Calculated properties

Within DFT-r2SCAN, Ba2Ag2HfSe4S [Cm] (remark: doubtful: it includes the strain energy of another functional's geometry) is found to have a formation energy of -1.48 eV atom⁻¹. HfPo [F-43m] was studied in r2SCAN+SOC, where its formation energy equals 0.73 eV atom⁻¹. Pb<sub>2</sub>MgSbAs [No. 36] was studied in mBEEF (remark: doubtful: it includes the strain energy of another functional's geometry), where its formation energy equals -0.17 eV atom⁻¹. Within DFT-r2SCAN, the potassium tin arsenide KSn<sub>2</sub>As<sub>2</sub> [No. 166] is found to have a formation energy of -0.36 eV atom⁻¹. Within r2SCAN+rVV10, IrCu<sub>4</sub>Ag<sub>4</sub> intermetallic [No. 139] (remark: doubtful: it includes the strain energy of another functional's geometry) is found to have a formation energy of 0.23 eV atom⁻¹. Within rev-vdW-DF2, MoSeTe [No. 2] is found to have a formation energy of -0.45 eV atom⁻¹. PbHg<sub>4</sub>S<sub>3</sub>Se<sub>2</sub> [No. 107] was studied in DFT-HSE06 (remark: doubtful: it includes the strain energy of another functional's geometry), where its formation energy equals -0.10 eV atom⁻¹. Within DFT-r2SCAN, Cu2ZnSiS3Te [Cc] (remark: doubtful: it includes the strain energy of another functional's geometry) is found to have a formation energy of -0.50 eV atom⁻¹. BaCaZn2Bi4 [Imma] was studied in PET-OMAD-S (machine-learned potential), where its formation energy equals -0.44 eV atom⁻¹. Within vdW-DF-cx, In<sub>6</sub>PBi<sub>2</sub>Sb<sub>3</sub> [No. 8] is found to have a formation energy of -0.01 eV atom⁻¹. Within DFT-r2SCAN, TiTaW3 [Fmm2] is found to have a formation energy of -0.03 eV atom⁻¹. La<sub>2</sub>C<sub>2</sub>As<sub>4</sub>ClF [No. 6] was studied in PET-MAD-S 1.6 (machine-learned potential), where its formation energy equals -0.78 eV atom⁻¹.